DFT results

Task: estimate the HSE06 hybrid DFT result for Fe2CoPt3 [P4/mmm].
Answer: DOS within ~0.4 eV of E_F 0.419 states/eV per atom, spin polarisation of the electronic states near the Fermi level -48.33 % and max. atomic spin moment m_s 3.482 Bohr magnetons

Task: estimate the r2SCAN-L result for AgPdO₃ [Cmmm].
Answer: DOS within ~0.4 eV of E_F 0.404 states/eV per atom

Q: What does r2SCAN+SOC give for the neutral Ta vacancy in Ta₃TiMg₃N₈ [R3̄m] (30-atom supercell)?
A: The DOS within ~0.4 eV of E_F is 0.204 states/eV per atom.

Task: estimate the HSE06 hybrid DFT result for Pb substituting for Sb in half-Heusler RuZrSb (1 in every 8 substituted).
Answer: DOS within ~0.4 eV of E_F 0.905 states/eV per atom

Task: estimate the r2SCAN meta-GGA result for the neutral Zr vacancy in Pd₃ZrSc₂ [P4/mmm] (24-atom supercell).
Answer: DOS within ~0.4 eV of E_F 0.719 states/eV per atom

Q: What does DFT (PBEsol) give for Mn substituting for Nb in W₂NbGe₂Si₄ [Fmm2] (1 in every 4 substituted)?
A: The DOS within ~0.4 eV of E_F is 0.249 states/eV per atom.

Task: estimate the optB88-vdW result for Ru substituting for Co (site 6 of 8) in CuNi₂Co₄ [P3m1] (12.5% Ru doping).
Answer: DOS within ~0.4 eV of E_F 1.073 states/eV per atom, spin polarisation of the electronic states near the Fermi level -47.64 % and max. atomic spin moment m_s 1.644 Bohr magnetons

Q: What does HSE06 hybrid DFT give for In₃Pt₂ [P3̄m1]?
A: The DOS within ~0.4 eV of E_F is 0.192 states/eV per atom.

Q: What does HSE06 hybrid DFT give for Cu substituting for Rh (site 2 of 2) in RhNb [P2/m] (1 in every 12 substituted)?
A: The DOS within ~0.4 eV of E_F is 0.683 states/eV per atom.

Q: What does r2SCAN+SOC give for Pd₃Te [I4̄]?
A: The DOS within ~0.4 eV of E_F is 0.410 states/eV per atom.

Task: estimate the HSE12s result for PtY₅S₄ [I4/mmm].
Answer: DOS within ~0.4 eV of E_F 0.439 states/eV per atom

Q: What does DFT (PBEsol) give for SrMo15 [Cmmm] (middle pair)?
A: The DOS within ~0.4 eV of E_F is 0.673 states/eV per atom.

Task: estimate the r2SCAN meta-GGA result for Pb substituting for Ga in L21 GaPd₂Sc (12.5% Pb doping).
Answer: DOS within ~0.4 eV of E_F 0.470 states/eV per atom

Task: estimate the HSE06 hybrid DFT result for Ge substituting for Al in AlWTa₂ [P4/mmm] (1 in every 8 substituted).
Answer: DOS within ~0.4 eV of E_F 0.400 states/eV per atom

Task: estimate the optB88-vdW result for a neutral O interstitial in Sc2Co3Pt [R-3m] (24-atom cell).
Answer: DOS within ~0.4 eV of E_F 0.978 states/eV per atom, spin polarisation of the electronic states near the Fermi level -26.12 %, net spin magnetisation per cell 8.271 Bohr magnetons and max. atomic spin moment m_s 0.857 Bohr magnetons

Q: What does HSE06 hybrid DFT give for GaZnMg₆ [Amm2]?
A: The DOS within ~0.4 eV of E_F is 0.337 states/eV per atom.